Task: estimate the DFT-PBEsol result for TiNbAl2 [I-4m2].
Answer: elastic stiffness coefficient c13 71.08 GPa, elastic stiffness coefficient c33 252.3 GPa, elastic stiffness coefficient c44 68.08 GPa, free-carrier plasma energy averaged over all directions 3.816 eV, ħω_p,ab 3.442 eV and unscreened plasma frequency along c 4.473 eV